Crystal; System; Functional; Remark; Residual electrical resistivity ρ_res [μΩ cm]
Ta45Si30C25 with an amorphous structure; melt-quenched, atoms at rest; LDA + Kubo-Greenwood on PBEsol geometries; "the same calculation in r2SCAN missed its lab check on glasses; some light atoms bonded to each other; a learned potential made the glass"; 185
Ti60Si15C25 with an amorphous structure; melt-quenched, atoms at rest; LDA + Kubo-Greenwood on PBEsol geometries; "the same calculation in r2SCAN missed its lab check on glasses; some light atoms bonded to each other; a learned potential made the glass"; 211